[rev-vdW-DF2] RbVOCl₄ (C2) (remark: doubtful): m_e* = 2.73 m_0
[HSE06] RbMgCrBr₆ (P312) (remark: doubtful: two programs disagree under PBEsol): m_e* = 6.12 m_0
[PBEsol] Zn₂P₂O₇ (P2₁/c): m_e* = 0.42 m_0
[vdW-DF-cx] MgSc2SiSe6 (R-3) (remark: doubtful): m_e* = 0.20 m_0
[GLLB-SC] WOBr₄ (I4), -2.25% isotropic strain within the (001) plane: m_e* = 1.10 m_0
[TASK] Al₂Se₃ (Imm2): m_e* = 0.37 m_0
[r2SCAN] K2Mn2STeSe (Cm) (remark: doubtful): m_e* = 3.46 m_0
[r2SCAN] SnPtO₄ (P2/m): m_e* = 0.64 m_0
[PBEsol] ordered Sc₀.₁₂₅In₀.₇₅Ga₀.₁₂₅N (P3m1) (remark: doubtful: the gap is so narrow that the bands may be inverted): m_e* = 0.06 m_0
[LAK] K2ZnH4 (I4/mmm): m_e* = 0.40 m_0
[SCAN+rVV10] B4 ZnO, -1.2% isotropic strain within the (101̄0) plane: m_e* = 0.18 m_0; vs measured: unstrained ZnO (P63mc): electron mass 0.28 m_e (density-of-states)
[HSE06+D3] C₄H₄O₂ (P2₁), at 2 gigapascals: m_e* = 1.54 m_0
[r2SCAN] CaMg₅Se₆ (C2/m), +0.8% isotropic strain within the (100) plane: m_e* = 0.36 m_0
[r2SCAN+rVV10+SOC] BaSrSbI (R3m): m_e* = 0.39 m_0
[HSE06] SrLu2HfO6 (R-3): m_e* = 0.44 m_0
[r2SCAN] HfSnMo₂O₁₀ (P1̄): m_e* = 1.85 m_0
[r2SCAN+D3(BJ)] C₄H₆N₄O₃Se₂ (P1̄), -1.6% isotropic strain within the (100) plane: m_e* = 3.38 m_0
[SCAN] Cu3TaS3Te (R3m): m_e* = 1.14 m_0
[PBEsol] Ba2LaTaO6 (C2/m), -1% uniaxial strain along [100] (remark: doubtful): m_e* = 0.77 m_0
[PBEsol] YGaH₆ (Fm3̄m): m_e* = 0.30 m_0
[r2SCAN+rVV10] CI₂Se₄ (Pna2₁), at 6 gigapascals: m_e* = 0.35 m_0
[HSE06] La₃NbO₇ (Cmcm) (remark: doubtful): m_e* = 1.51 m_0
[PBEsol+D3(BJ)] C₄H₅N₃O₂ (P1), at 6 gigapascals: m_e* = 1.99 m_0
[r2SCAN] Ta3N5 (Cmcm), -3% uniaxial strain along [100]: m_e* = 0.45 m_0